- β-silicon nitride, Pt at the Si position, net charge +1, electron spin 1/2, roughly Cs local symmetry: r²SCAN on HSE06 geometries net spin on all the N atoms 0.59 electrons, net spin on all the Pt atoms 0.38 electrons, net spin on all the Si atoms 0.04 electrons